DFT results

Task: estimate the r2SCAN meta-GGA result for intermetallic Pd5Cu2Ag2 (P-1).
Answer: absorption of a small sphere in water (400 to 700 nm) 20 μm²/μm³ and absorption of a small sphere in water (700 to 1350 nm) 4.5 μm²/μm³

Task: estimate the r2SCAN meta-GGA result for intermetallic La3Au2Ga4 (C2/m).
Answer: absorption of a small sphere in water (400 to 700 nm) 17 μm²/μm³ and absorption of a small sphere in water (700 to 1350 nm) 4.0 μm²/μm³

Task: estimate the r2SCAN meta-GGA result for Zr2TiN3 (zirconium titanium nitride) (Immm).
Answer: absorption of a small sphere in water (400 to 700 nm) 54 μm²/μm³ and absorption of a small sphere in water (700 to 1350 nm) 1.5 μm²/μm³

Q: What does r2SCAN meta-GGA give for intermetallic MgCuAl3 (Pnma)?
A: The absorption of a small sphere in water (400 to 700 nm) is 7.2 μm²/μm³ and the absorption of a small sphere in water (700 to 1350 nm) is 2.5 μm²/μm³.

Task: estimate the r2SCAN meta-GGA result for Tb2CuGe6 (terbium copper germanide) (Amm2).
Answer: absorption of a small sphere in water (400 to 700 nm) 13 μm²/μm³ and absorption of a small sphere in water (700 to 1350 nm) 3.5 μm²/μm³

Q: What does r2SCAN meta-GGA give for Sc5AsSe5 (C2/m)?
A: The absorption of a small sphere in water (400 to 700 nm) is 7.0 μm²/μm³ and the absorption of a small sphere in water (700 to 1350 nm) is 16 μm²/μm³.

Q: What does r2SCAN meta-GGA give for HfPTe (Immm)?
A: The absorption of a small sphere in water (400 to 700 nm) is 9.1 μm²/μm³ and the absorption of a small sphere in water (700 to 1350 nm) is 4.4 μm²/μm³.

Task: estimate the r2SCAN meta-GGA result for YGa2Ge (yttrium gallium germanide) (P4/mmm).
Answer: absorption of a small sphere in water (400 to 700 nm) 10 μm²/μm³ and absorption of a small sphere in water (700 to 1350 nm) 2.9 μm²/μm³

Q: What does r2SCAN meta-GGA give for Mg8Sb (magnesium antimonide) (I4/mmm)?
A: The absorption of a small sphere in water (400 to 700 nm) is 10 μm²/μm³ and the absorption of a small sphere in water (700 to 1350 nm) is 1.6 μm²/μm³.

Q: What does r2SCAN meta-GGA give for La5NiGe2 (lanthanum nickel germanide) (Pbam)?
A: The absorption of a small sphere in water (400 to 700 nm) is 16 μm²/μm³ and the absorption of a small sphere in water (700 to 1350 nm) is 5.1 μm²/μm³.

Task: estimate the r2SCAN meta-GGA result for SrCoZn3 (Pm-3m).
Answer: absorption of a small sphere in water (400 to 700 nm) 19 μm²/μm³ and absorption of a small sphere in water (700 to 1350 nm) 6.3 μm²/μm³

Q: What does r2SCAN meta-GGA give for Sr2PdCu3Sb4 (strontium palladium copper antimonide) (P-4m2)?
A: The absorption of a small sphere in water (400 to 700 nm) is 18 μm²/μm³ and the absorption of a small sphere in water (700 to 1350 nm) is 9.7 μm²/μm³.

Task: estimate the r2SCAN meta-GGA result for LaPdGe3 (lanthanum palladium germanide) (I4mm).
Answer: absorption of a small sphere in water (400 to 700 nm) 12 μm²/μm³ and absorption of a small sphere in water (700 to 1350 nm) 4.0 μm²/μm³

Task: estimate the r2SCAN+U result for Sr2FeSnO6 (strontium iron tin oxide) (Fm-3m).
Answer: absorption of a small sphere in water (400 to 700 nm) 8.3 μm²/μm³ and absorption of a small sphere in water (700 to 1350 nm) 21 μm²/μm³

Q: What does r2SCAN meta-GGA give for RhZn4 (I4/m)?
A: The absorption of a small sphere in water (400 to 700 nm) is 15 μm²/μm³ and the absorption of a small sphere in water (700 to 1350 nm) is 5.6 μm²/μm³.

Q: What does r2SCAN+rVV10 give for WMo2Te4S2 (P3m1)?
A: The absorption of a small sphere in water (400 to 700 nm) is 6.5 μm²/μm³ and the absorption of a small sphere in water (700 to 1350 nm) is 0.90 μm²/μm³.

Q: What does r2SCAN meta-GGA give for Y5PtSe4 (yttrium platinum selenide) (I4/mmm)?
A: The absorption of a small sphere in water (400 to 700 nm) is 28 μm²/μm³ and the absorption of a small sphere in water (700 to 1350 nm) is 13 μm²/μm³.

Task: estimate the r2SCAN meta-GGA result for Ag4Te3S8 (R-3m).
Answer: absorption of a small sphere in water (400 to 700 nm) 8.2 μm²/μm³ and absorption of a small sphere in water (700 to 1350 nm) 2.2 μm²/μm³

Q: What does r2SCAN meta-GGA give for intermetallic MgRhAuZn (F-43m)?
A: The absorption of a small sphere in water (400 to 700 nm) is 23 μm²/μm³ and the absorption of a small sphere in water (700 to 1350 nm) is 6.3 μm²/μm³.

Q: What does r2SCAN meta-GGA give for intermetallic Ca2PtAu3Ga4 (P-4m2)?
A: The absorption of a small sphere in water (400 to 700 nm) is 27 μm²/μm³ and the absorption of a small sphere in water (700 to 1350 nm) is 3.9 μm²/μm³.

Task: estimate the r2SCAN meta-GGA result for intermetallic LaHf2Ir2 (I4/mmm).
Answer: absorption of a small sphere in water (400 to 700 nm) 15 μm²/μm³ and absorption of a small sphere in water (700 to 1350 nm) 6.0 μm²/μm³

Q: What does r2SCAN meta-GGA give for intermetallic ZrCo4Ag (F-43m)?
A: The absorption of a small sphere in water (400 to 700 nm) is 15 μm²/μm³ and the absorption of a small sphere in water (700 to 1350 nm) is 3.9 μm²/μm³.

Task: estimate the r2SCAN meta-GGA result for Sc10Ge3Sb3 (P-62m).
Answer: absorption of a small sphere in water (400 to 700 nm) 15 μm²/μm³ and absorption of a small sphere in water (700 to 1350 nm) 5.6 μm²/μm³

Task: estimate the r2SCAN meta-GGA result for intermetallic SrIr2 (P63/mmc).
Answer: absorption of a small sphere in water (400 to 700 nm) 14 μm²/μm³ and absorption of a small sphere in water (700 to 1350 nm) 3.8 μm²/μm³